| Crystal | Symmetry | Theory | Result |
|---|---|---|---|
| NaFe4N4 | R-3m, No. 166 | r²SCAN | net magnetic moment μ 0.00 μ_B/atom |
| MgTa2O5 | Cmc21, No. 36 | r²SCAN | net magnetic moment μ 0.00 μ_B/atom |
| Ba2ZnAs2 | Ibam | r²SCAN | net magnetic moment μ 0.00 μ_B/atom |
| CoNiIr3In2 | Pm, No. 6 | r²SCAN | mean atomic volume 16.1 Å^3/atom |